HSE06 predicts that AlNiIrY$_{2}$ (space group No. 44) has a calculated band gap of 0.00 eV.
r2SCAN-L gives Cu$_{4}$Si(1 1 0) (space group No. 87) (film thickness 7.9 Å) a calculated band gap of 0.00 eV.